Simulation summary

PBEsol gives fluorite CoSi2 Σ11 (113)[1-10] STGB containing Ni substituted for Co (segregant areal density 1.07 nm^-2) (remark: not checked against measurements; the solute's site lies off the boundary plane) an energy of segregation from the same kind of site in bulk CoSi2 to the most stable site (negative if bound) of 0.10 eV.